Calculated properties

Ti4Zn3Al (Pmmm) by r²SCAN+rVV10 -> magnetic moment 0.00 μB per atom